Computed values

crystal & case & theory & remark & result \\
\hline
amorphous Ga2O3 & O atom (bonded to 3 Ga; 2.82 Å from the defect) at an O vacancy (charge 0; the missing O was bonded to 3 Ga; nearest metals Ga at 1.4 Å, Ga at 1.8 Å, Ga at 2.2 Å, Ga at 2.8 Å and Ga at 3.0 Å) & DFT (r2SCAN) & such values missed their lab check; a learned potential made the glass & quadrupole coupling C_Q of ¹⁷O 3.85 MHz; field-gradient asymmetry η 0.18 \\
amorphous ternary oxide containing indium and gallium in a mole ratio of 1 to 5 & O atom (bonded to 1 In and 2 Ga at 1.84 to 2.12 Å), defect-free, quenched sample 8 & LAK on r2SCAN geometries & such values missed their lab check; a learned potential made the glass & quadrupole coupling C_Q of ¹⁷O 4.66 MHz \\
amorphous InGaZnO4 (cooled at 3 K/ps) & O atom (bonded to 1 In, 1 Ga and 1 Zn; 2.97 Å from the defect) at an O vacancy holding one H (charge +1; as H on metal; the missing O was bonded to 2 In and 2 Zn; nearest metals Zn at 1.9 Å, In at 2.0 Å, Zn at 2.3 Å, In at 2.4 Å and Ga at 3.4 Å) & LAK on r2SCAN geometries & such values missed their lab check; a learned potential made the glass & quadrupole coupling C_Q of ¹⁷O 4.04 MHz \\
amorphous ternary oxide containing indium and gallium in a mole ratio of 3 to 1 & O atom (bonded to 3 In; 3.85 Å from the defect) at interstitial H (charge -1; as H on metal; nearest metals In at 1.8 Å, In at 2.1 Å, In at 2.3 Å, In at 2.8 Å and In at 3.5 Å) & DFT (r2SCAN) & such values missed their lab check; a learned potential made the glass; usually not the lowest form at this charge & quadrupole coupling C_Q of ¹⁷O 5.01 MHz; field-gradient asymmetry η 0.27 \\
amorphous ternary oxide containing indium and zinc in a mole ratio of 2 to 1 & O atom (bonded to 3 In and 1 Zn at 1.95 to 2.26 Å), defect-free, quenched sample 6 & r2SCAN with semicore states & such values missed their lab check; a learned potential made the glass & quadrupole coupling C_Q of ¹⁷O 2.14 MHz \\
amorphous In-Ga-Zn-O (In:Ga:Zn = 2:1:3) & O atom (bonded to 3 In and 1 Zn; 3.27 Å from the defect) at an O vacancy (charge 0; the missing O was bonded to 2 In and 2 Zn; nearest metals Zn at 1.4 Å, In at 1.8 Å, Zn at 1.9 Å, In at 2.5 Å and In at 3.5 Å) & DFT (r2SCAN) & such values missed their lab check; a learned potential made the glass & quadrupole coupling C_Q of ¹⁷O 1.29 MHz; field-gradient asymmetry η 0.86 \\
amorphous ternary oxide containing indium and gallium in a mole ratio of 1 to 2 & O atom (bonded to 2 In and 1 Ga at 1.89 to 2.09 Å), defect-free, quenched sample 5 & LAK on r2SCAN geometries & such values missed their lab check; a learned potential made the glass & quadrupole coupling C_Q of ¹⁷O 5.46 MHz \\
amorphous ternary oxide containing gallium and zinc in a mole ratio of 1 to 1 & O atom (bonded to 1 Ga and 2 Zn; 2.90 Å from the defect) at an O vacancy holding one H (charge +1; as H on metal; the missing O was bonded to 1 Ga and 2 Zn; nearest metals Zn at 1.7 Å, Zn at 2.0 Å, Ga at 2.9 Å, Ga at 3.0 Å and Ga at 3.4 Å) & LAK on r2SCAN geometries & such values missed their lab check; a learned potential made the glass & quadrupole coupling C_Q of ¹⁷O 4.58 MHz \\
amorphous In-Ga-Zn-O (In:Ga:Zn = 10:1:1) & O atom (bonded to 3 In; 3.67 Å from the defect) at an O vacancy holding one H (charge -1; as H on metal; the missing O was bonded to 4 In; nearest metals In at 2.0 Å, In at 2.5 Å, In at 2.5 Å, Ga at 2.7 Å and In at 3.2 Å) & HSE06 on r2SCAN geometries & such values missed their lab check; a learned potential made the glass; it may ionize in a larger cell; metals trap two of the electrons, and in HSE06 such forms are almost never as stable as charge +1; includes a lasting rearrangement of the glass & quadrupole coupling C_Q of ¹⁷O 4.60 MHz \\
amorphous In-Ga-Zn oxide (In:Ga:Zn = 1:2:1) & O atom (bonded to 1 In, 2 Ga and 1 Zn; 2.91 Å from the defect) at an O vacancy (charge +2; the missing O was bonded to 1 In and 2 Ga; nearest metals In at 2.4 Å, Ga at 2.4 Å, Zn at 2.7 Å, Zn at 2.8 Å and Zn at 3.0 Å) & HSE06 on r2SCAN geometries & such values missed their lab check; a learned potential made the glass & quadrupole coupling C_Q of ¹⁷O 1.50 MHz \\
amorphous ternary oxide containing indium and gallium in a mole ratio of 2 to 1 & O atom (bonded to 3 In and 1 Ga; 3.24 Å from the defect) at an O vacancy (charge 0; the missing O was bonded to 2 In and 2 Ga; nearest metals In at 1.7 Å, Ga at 1.7 Å, In at 2.1 Å, Ga at 2.9 Å and Ga at 3.6 Å) & LAK on r2SCAN geometries & such values missed their lab check; a learned potential made the glass; includes a lasting rearrangement of the glass & quadrupole coupling C_Q of ¹⁷O -2.45 MHz \\
amorphous ternary oxide containing gallium and zinc in a mole ratio of 1 to 5 & O atom (bonded to 1 Ga and 3 Zn; 3.16 Å from the defect) at an O vacancy with one H 2.4 Å away (charge -1; as H on metal; the missing O was bonded to 4 Zn; the metals nearest to the vacant site are Zn at 1.6 Å, Zn at 1.6 Å, Zn at 1.8 Å, Zn at 2.3 Å and Zn at 3.2 Å) & DFT (r2SCAN) & such values missed their lab check; a learned potential made the glass; the structure isn't a minimum in HSE06; it may ionize in a larger cell; metals trap two of the electrons, and in HSE06 such forms are almost never as stable as charge +1 & quadrupole coupling C_Q of ¹⁷O 3.34 MHz; field-gradient asymmetry η 0.69 \\
amorphous In-Ga-Zn oxide (In:Ga:Zn = 1:4:1) & O atom (bonded to 2 Ga and 1 Zn; 2.83 Å from the defect) at an O vacancy (charge 0; the missing O was bonded to 3 Ga; nearest metals Ga at 1.2 Å, Ga at 1.7 Å, Ga at 3.0 Å, Zn at 3.1 Å and Ga at 3.5 Å) & DFT (r2SCAN) & such values missed their lab check; a learned potential made the glass & quadrupole coupling C_Q of ¹⁷O 4.23 MHz; field-gradient asymmetry η 0.46 \\
amorphous In-Ga-Zn-O (In:Ga:Zn = 1:3:6) & O atom (bonded to 2 Ga and 1 Zn; 2.66 Å from the defect) at an O vacancy holding two H (charge +2; as one H on metal and a hydroxyl; the missing O was bonded to 4 Zn; nearest metals Zn at 1.8 Å, Zn at 2.1 Å, Zn at 2.7 Å, Zn at 2.9 Å and Ga at 3.5 Å) & HSE06 on r2SCAN geometries & such values missed their lab check; a learned potential made the glass & quadrupole coupling C_Q of ¹⁷O 5.92 MHz \\
amorphous In-Ga-Zn-O (In:Ga:Zn = 3:2:1) & O atom (bonded to 4 In; 3.24 Å from the defect) at interstitial H (charge -1; as H on metal; nearest metals In at 1.8 Å, Zn at 2.1 Å, Ga at 2.7 Å, Zn at 3.1 Å and Ga at 3.5 Å) & HSE06 on r2SCAN geometries & such values missed their lab check; a learned potential made the glass; usually not the lowest form at this charge & quadrupole coupling C_Q of ¹⁷O -1.84 MHz \\
amorphous In-Ga-Zn oxide (In:Ga:Zn = 5:1:3) & O atom (bonded to 3 In and 1 Zn; 3.79 Å from the defect) at interstitial H (charge -1; as H on metal; nearest metals In at 1.8 Å, In at 2.0 Å, Zn at 2.5 Å, Zn at 2.7 Å and In at 2.9 Å) & DFT (r2SCAN) & such values missed their lab check; a learned potential made the glass; usually not the lowest form at this charge & quadrupole coupling C_Q of ¹⁷O 2.47 MHz; field-gradient asymmetry η 0.74 \\